Calculated properties

H-passivated Ge(110) slab, one H per top Ge atom, with 8.8 H per square nanometre adsorbed on it, reaction H(g) → H(surface), 1.36 nm² cell
functional: RPBE//r²SCAN+rVV10
remark: r2SCAN+rVV10 missed its lab check on metals; a rebuilt layer, which a real surface needn't reach
mean reaction energy (from zero up to this coverage): -2.04 eV